Computed values

PBEsol ΔSCF on r²SCAN+rVV10 geometries gives an Al atom (bonded to 2 Cl and C, and to 3 Rh of the surface) of intact adsorbed AlMeCl2 on adsorbate-free Rh(111) (surface coverage 1.01 nm⁻²) (remark: not checked against measurements) a core-level Al 2p3/2 binding-energy shift (relative to Al bonded to C and 2 Cl in gaseous AlMeCl2, after adding the adsorbate-free surface's work function) of -2.81 eV.

r²SCAN+rVV10 gives a C atom (bonded to O and Ni; one of 2 alike) of intact adsorbed Ni(CO)4 on bare NiAl(110) (coverage 1.08 per nm²) (remark: partly dissociated, with a bond stretched by over 18%; at best metastable, as a reacted form is lower) a r(C-O) of 1.14 Å, a r(C-Ni) of 1.80 Å and a vertical distance above the highest heavy atom of the adsorbate-free surface of 2.9 Å.

HSE06 on r²SCAN geometries gives an O atom (bonded to 3 In; to 4 In without the defect; 3.25 Å from the defect) at an O vacancy holding two H (charge +2; as one H on metal and a hydroxyl; the missing O was bonded to 4 In; nearest metals In at 2.1 Å, In at 2.2 Å, In at 2.3 Å, In at 2.7 Å and In at 3.6 Å) in amorphous indium gallium zinc oxide with an atomic ratio of In:Ga:Zn = 4:1:1 (remark: such values missed their lab check; a learned potential made the glass; includes a lasting rearrangement of the glass) a ¹⁷O QCC (C_Q) of 4.74 MHz.

r²SCAN with spin–orbit coupling predicts that Lu3Ru2Ge3 (space group Cmcm) (structure optimized with r2SCAN, axes chosen so that c > b > a) has a Sharvin conductance per unit area through the (111) plane of 0.283 ×10¹⁵ S/m².

RPBE-D3//r²SCAN+rVV10 gives MoO2Cl2 on the AlN(0001) surface with 3/4 ML NH2 and 1/4 ML NH3 on the top Al atoms (not dissociated, surface concentration 1.00E14 cm-2) (remark: not checked against measurements; the slab has an unscreened polarization field) an adsorption energy, negative when adsorption is favourable of -0.56 eV.

PBEsol ΔSCF on r²SCAN+rVV10 geometries gives an F atom (bonded to 2 Al of the surface) of reacted XeF2 (split into Xe (with no bond to the surface) and 2 × F (on Al)) on amorphous Al2O3 with 7.2 F per nm² (coverage 0.90 per nm²) (remark: its lab check passed, but had no case like this; one small patch, and a learned potential made the glass; the surface is metastable, as it has a lower form; other products may be lower) an EB(F 1s) (adsorbate-free surface E_vac = 0, calibrated to one experimental line) of 694.70 eV.

scalar-relativistic r²SCAN gives the Be + Cu system (two neutral atoms in free space) (lowest state found, head-on (180° c.m. scattering), c.m. energies) (remark: not checked against measurements) a closest-approach distance at 1000 eV of 0.2945 Å and a closest-approach distance at 3000 eV of 0.1791 Å.

HSE06 on r²SCAN geometries predicts that cubic diamond (Fd-3m) with 1.56% substitution of C by N (dopant density 2.8×10²¹ cm⁻³) (without spin-orbit coupling, r2SCAN cell size and shape kept as before doping, periodically spaced neutral dopants, local point group 3m) (remark: not checked against measurements) has a calculated mean height above the valence band edge of the minority-spin impurity band in the forbidden gap of 5.01 eV, a calculated bottom of the dopant-induced minority-spin band in the bandgap, referenced to the top of the valence band of 4.44 eV, a calculated energy from the top of the valence band to the top of the minority-spin impurity band within the bandgap of 5.29 eV, an electron filling of the in-gap impurity band (minority spin) of 0.0 %, an in-gap IB weight on N (minority spin, ↓) of 19 % and an in-gap IB weight on the NN atoms of N (minority spin, ↓) of 43 %.